First-principles data

(0 1 0) Hg3Se2Te surface [Imm2], 13.6 Å thick film / PBE+D3(BJ) / ionisation energy: 5.14 eV
CdTeMoO6 [P-421m], two-dimensional crystal, 1 ML / r2SCAN+rVV10 / ionisation energy: 8.31 eV
W2CO [P3m1], (11-20) surface, 7.3 Å film / GGA-PBE / ionisation energy: 4.63 eV
(1 0 0) Ga3PAs2 surface [Imm2], 5.9 Å thick film / GGA-PBEsol / ionisation energy: 5.12 eV
(1 0 1) TlSe-type InTlSe2 surface, 10.4 Å thick film / HSE06@PBE / ionisation energy: 5.15 eV
3C-SiC [F-43m], (110) surface, 9.2 Å film, hydrogen-capped / WC / ionisation energy: 5.06 eV
(11-20) GaAgO2 surface [P3m1], 7.7 Å thick film / DFT-LDA / ionisation energy: 6.22 eV
SnGeS3 [P21/c], two-dimensional crystal, 1 ML / HSE / ionisation energy: 6.10 eV